First-principles data

r2SCAN gives the (010) surface of LuHOSe (space group P21/m) (7.8 Å film) a CBM depth below vacuum of 2.07 eV.
PBEsol gives a (010)-oriented monoclinic MgCd5Te6 surface (space group Cm) (6.9 Å thick) a CBM depth below vacuum of 3.72 eV.